DFT results

the reaction RuO(cymene)* → RuO* + cymene* on Ru(10-15), cymene: p-cymene; r²SCAN+rVV10//rev-vdW-DF2 (remark: the same calculation in rev-vdW-DF2 missed its lab check; a bond is so stretched that an adsorbate may be little more than its pieces; the path may not begin at the reactant's pose); activation barrier from the adsorbed reactant: 0.25 eV
reaction Pt(MeCp)* + H* → Pt* + MeCpH* on Si-terminated PtSi(011) (axes b < a < c), MeCpH: 1-methylcyclopentadiene; RPBE//rev-vdW-DF2 (remark: the saddle is only one stage's, and another may be higher; DFT didn't follow the whole path; the saddle is mainly another motion than the bond's breaking); activation barrier from the separately adsorbed reactants: 1.67 eV